Calculated properties

| formula | space group | system | method | remark | result |
|---|---|---|---|---|---|
| indium zinc oxide (amorphous, 1 In per 2 Zn) | - | H on metal at interstitial H (charge -1) | DFT-r2SCAN | such values missed their lab check, which had only other elements; a learned potential made the glass; some sites may ionize in a larger cell; some sites aren't minima in HSE06; some sites include a lasting rearrangement of the glass; most sites probably have a lower form | site-averaged ²H NMR quadrupolar coupling magnitude C_Q (28 sites) 0.053 MHz; smallest ²H NMR quadrupolar coupling magnitude C_Q in a set of 28 sites 0.028 MHz; ²H quadrupole coupling e²qQ/h (C_Q), largest magnitude among 28 sites 0.099 MHz; 1σ dispersion in the magnitude of C_Q (e²qQ/h) for ²H over 28 sites 0.018 MHz; average absolute quadrupolar coupling constant C_Q of H-2, 3 sites bonded to 2 In and 1 Zn 0.035 MHz; average absolute quadrupolar coupling constant C_Q of H-2, 10 sites bonded to 1 In and 1 Zn 0.063 MHz |
| OH/H-terminated Ge(100)-(2×1) (one of each per dimer, all OH on the same side of the dimer row) | - | Cl atom (in AlCl2; bonded to Al; one of 2 alike) of the adsorbed product of the step O-H* + AlCl3 → O-AlCl2* + HCl, adsorbed at an areal density of 0.78/nm² | PBEsol ΔSCF on r2SCAN+rVV10 geometries | not checked against measurements; the product may have lower forms | chemical shift ΔE_b of the chlorine 2p3/2 binding energy relative to chlorine bonded to aluminum in AlCl₃ vapour -2.75 eV |
| antiferrodistortive TiSrO₃ | - | Mo substituting for Ti (MoTi), charge +2, atom: O with 1 Mo at 1.90 Å, 1 Ti at 2.08 Å and 4 Sr at 2.71 to 2.92 Å, 1.9 Å from the defect | HSE06 ΔSCF on r2SCAN geometries | such values missed their lab check | O 1s XPS chemical shift vs. the equivalent site in the defect-free crystal 0.58 eV; ΔE_B(O 1s) relative to the perfect-crystal O site average 0.58 eV |
| Si vacancy near the nitrided SiO₂/4H-SiC interfaces on both polar faces | - | 0.6 Å into the 4H-SiC from interface 1, the Si face, (0001), of 4H-SiC against nitrided SiO2, at a site bonded to 3 C + 1 N | DFT-r2SCAN | one site in one model; the same calculation in HSE06 missed its lab check | effective correlation energy U for defect charge q = -3 0.33 eV |
| all-amorphous HfO₂-on-Al₂O₃ stack | - | Hf atom (bonded to 8 O at 2.06 to 2.54 Å; 2.7 Å from the defect's centre; 3.0 Å into the amorphous HfO2 from the interface) at interstitial H (charge +1; 1.9 Å into the amorphous HfO2 from the interface) in a stack | PBEsol ΔSCF on HSE06 geometries | atoms' shifts narrowly missed their lab check; one small model of the interface; includes a wider rearrangement of the stack; the frozen core made Hf's shifts 21% too large in test molecules | core-level shift (CLS) of Hf 4f from its mean binding energy inside the pristine (defect-free) amorphous HfO₂ 0.38 eV; Hf 4f binding energy shift due to initial-state effects, relative to the line averaged over the interior of the amorphous HfO₂ before the defect is introduced 0.42 eV; Hf 4f binding energy shift arising from final-state effects, relative to the average line inside the amorphous HfO₂ in the absence of the defect -0.04 eV |
| B1 TaC | - | Zr–vacancy defect pair (ZrTa–VTa), ground-state configuration along the migration path | DFT-PBEsol | a rival form or path lies close; not checked against measurements | P_min, lowest principal value of the elastic dipole tensor P_ij (P > 0 for expansion) -0.3 eV; middle principal value of the elastic dipole tensor P_ij (positive = expands the crystal) 0.8 eV; maximum eigenvalue of the elastic dipole tensor P_ij (positive = expansive) 0.8 eV |
| α-Al2O3 | R-3c | Mg on Al's site next to N on O's site, charge +3, spin 1/2, about C1 symmetry, nucleus: Al with 5 O at 1.73 to 1.92 Å, 2.34 Å from the atom with the most spin | DD-PBE0 on HSE06 geometries | the isotropic part lacks core polarization | ²⁷Al isotropic hyperfine coupling constant -4.30 MHz; ²⁷Al anisotropic hyperfine constant b (A∥ = a + 2b) 1.08 MHz |
| AlNi | Pm-3m | K diffusion via vacancies, substitutional on the Ni site, paired with V_Ni | DFT-r2SCAN | - | Bader charge on K in the most stable configuration 0.38 e; K magnetic moment in the lowest-energy configuration 0 μ_B; ground-state relaxation volume 15.9 Å³; shortest K-Al distance in the lowest-energy state 2.66 Å; shortest K-Ni distance in the lowest-energy state 2.82 Å |
| amorphous 2:3:1 indium-gallium-zinc oxide | - | Ga atom (bonded to 4 O; 3.88 Å from the defect) at an O vacancy (charge 0; the missing O was bonded to 1 In and 2 Ga; nearest metals Ga at 1.6 Å, In at 1.7 Å, Ga at 2.2 Å, Zn at 2.9 Å and In at 3.1 Å) | LAK on r2SCAN geometries | such values missed their lab check; a learned potential made the glass | ⁷¹Ga quadrupole coupling C_Q (eQV_zz/h) -23.8 MHz |
| β-Si₃N₄(0001) with 6.0 × 10¹⁴ OH/cm² and 6.0 × 10¹⁴ NH/cm² | - | etch step (*N)2(*NH)Si(OH) + HF(g) + HF(g) → (*N)(*NH)SiF(OH) + *NH + HF(g) (HF breaking the Si-N back bond (to *N), with a second HF as the proton's relay), simulation box with 1.50 nm² in-plane area | r2SCAN+rVV10 | not checked against measurements; a better way to the gas may need less; the surface is metastable, as it has a lower form | energy required to desorb the volatile reaction product 0.59 eV |
| Co | P6₃/mmc | [1-210] step (for a miscut toward (10-10)) on the (10-11) surface, (40-43) vicinal slab, no reconstruction, step height 1 layer, terrace width 17.0 Å, short first interlayer spacing on the terrace, lowest-energy step-edge termination (PBEsol), minimum coordination number 8 at Co | DFT-PBEsol | such dipoles came out smaller than the few measured ones | step dipole moment per repeat unit (positive when it reduces the work function) 0.034 D |
| thermal ALD of CoAl on Al/Co-terminated CoAl(110) from Co(iPr-amd)2, then Al(N(CH3)2)3, then H2 | - | doses: 10 Pa for 2 s then 100 Pa for 10 s then 100 Pa for 10 s, with 5 s purges, iPr-amd: N,N'-diisopropylacetamidinate | a mean-field microkinetic model on RPBE//rev-vdW-DF2 (worse than guessing on published processes) | this model missed its lab check; the precursor already loosens a ligand as it lands; the model has no sink for the precursor's carbon, so any that stays limits growth; the precursor may be bound too weakly, as this method favours another spin; no growth of CoAl, with solid C favoured; that may be false, as this functional puts deposition too far uphill; the amount may depend on the film's assumed reach; not yet steady | net areal density of Al atoms added per cycle at 400 °C 0.16 atoms/nm² |
| attack of HF₂⁻, accompanied by NH₄⁺, that cleaves the Si–Ge bond of SiH(OH)₂-GeH₃ (a molecular model of SiGe) in water | - | microsolvated by 3 additional H2O, c(preassociated etchant) = 1 mol/L, associative path | r2SCAN-D4/SMD//B3LYP-D4 | this method missed its lab check | G(reactant complex) − G(separated reactants) at 25 °C 14.1 kJ mol⁻¹; G_rel of the 1st TS (forming Si–F bond, 25 °C, zero at separated reactants) 46.0 kJ mol⁻¹; free-energy difference at 25 °C (first intermediate, an adduct, minus separated reactants) 27.6 kJ mol⁻¹; free energy of the second transition state (Si–Ge bond breaking) relative to the isolated reactants at 25 °C 38.2 kJ mol⁻¹; relative Gibbs energy ΔG of INT2 (bond cleaved, incoming group bound to the central atom, 25 °C, separated reactants as zero) 8.9 kJ mol⁻¹; free energy of the product complex with respect to the isolated reactants at 25 °C -98.8 kJ mol⁻¹ |
| rutile SnO₂ | - | Ta–vacancy defect pair (TaSn–VSn), charge -2, spin 1/2, about C1 symmetry, nucleus: Sn with 6 O at 2.02 to 2.08 Å, 2.07 Å from the atom with the most spin | DD-PBE0 on HSE06 geometries | - | Voronoi atomic spin population ρ -0.007 electrons |
| oxygen vacancy in amorphous indium–lanthanum oxide (In:La atomic ratio 5:1) | - | site-averaged value | DFT-HSE06 | a learned potential made the glass; not checked against measurements; the RPA puts such levels lower in energy; some of its traps are shallow in r2SCAN, and may ionise in a larger cell; at some sites another trap is over 1 eV lower | (+2/0) thermodynamic transition level below the conduction band edge -0.40 eV; trap depth below E_C of the (+2/0) level, after any downhill migration hop in each charge state -0.50 eV; ε(+2/0) referenced downward from E_CBM, both charge states constrained to one site -0.27 eV |
| (001)-oriented polar orthorhombic Hf₀.₅Zr₀.₅O₂ (space group Pca2_1) between short-circuited (110)-oriented tungsten electrodes | - | 8 cation planes thick, ordered alloy, bcc W strained to fit the film, abrupt single-domain model, polarization counted from cubic fluorite, with Sr in place of all the outermost cations and 1 O removed for each outermost cation at its top interface, polarized away from the top interface | TASK on r2SCAN+rVV10 geometries | the same calculation in HSE06 missed its lab check | electron Schottky barrier height with polarization pointing away from the interface 1.28 eV; Schottky barrier for electrons Φ_Bn (P toward the contact) 2.43 eV; depth of the valence-band maximum below the electrode Fermi level (P away from the interface) 4.07 eV; p-type Schottky barrier with polarisation pointing towards the interface 2.92 eV |